- Mg3Hf4Zr2N3 (P-1): DFT-PBEsol formation energy from the elements -0.94 eV per atom